At the MACE-MPA-0 (machine-learned potential) level, LaAlSc2O6 [#164] shows a lowest Γ-point phonon frequency excluding acoustic modes (imaginary reported as negative) of -203.3 1/cm.
According to PET-OMat-S (machine-learned potential), Ta3Al3C5 [#194] has a lowest Γ-point phonon frequency excluding acoustic modes (imaginary reported as negative) of 37.93 1/cm.